{"compound": "2H-WS2 (P63/mmc) with I on 6.25% of the S sites (2.3×10²¹ cm⁻³)", "system": "bulk layered crystal, periodic array of neutral dopants, at the undoped r2SCAN+rVV10 lattice, no spin-orbit coupling", "method": "r2SCAN on r2SCAN+rVV10 geometries", "remark": "the same calculation in HSE06 missed its lab check; the sampled k-points may miss some valleys", "optical effective mass of the undoped host with the same number of electrons added in a jellium background [mₑ]": 0.640, "unscreened ħω_p (undoped host, same electron count, jellium background) [eV]": 2.23}
{"compound": "BP (F-43m) with C on 3.12% of the P sites (1.3×10²¹ cm⁻³)", "system": "periodic array of neutral dopants, at the undoped r2SCAN lattice, no spin-orbit coupling", "method": "HSE06 on r2SCAN geometries", "remark": "this method missed its lab check", "optical hole mass with E_F shifted rigidly in the undoped host bands to give the same hole count [mₑ]": 0.414, "unscreened plasma frequency ħω_p (rigid-band model of the undoped host, same hole density) [eV]": 2.11}
{"compound": "α-Ga2O3 in space group R-3c with Ti on 1.56% of its Ga sites, N(Ti) = 6.5×10²⁰ cm⁻³", "system": "neutral-dopant supercell, cell held at the pristine r2SCAN lattice, point symmetry 1 at the site, spin-orbit coupling omitted", "method": "r²SCAN", "remark": "the same calculation in HSE06 missed its lab check; another form is close in energy, and other methods may prefer it; dopant states pin the Fermi level, so the carrier count is an estimate", "optical effective mass m*_opt from rigidly filling the undoped host's conduction band with as many electrons [mₑ]": 0.277, "unscreened Drude plasma frequency of the pure host with equivalent rigid-band electron doping [eV]": 0.622}
{"compound": "Se-doped GaP (F-43m, 6.25% of P sites substituted, 1.5×10²¹ cm⁻³)", "system": "non-SOC calculation, ordered array of neutral impurities, host at its undoped r2SCAN lattice constants", "method": "TASK on r2SCAN geometries", "remark": "the same calculation in HSE06 missed its lab check", "optical effective mass m*_opt from rigidly filling the undoped host's conduction band with as many electrons [mₑ]": 0.399, "unscreened Drude plasma frequency of the pure host with equivalent rigid-band electron doping [eV]": 2.31}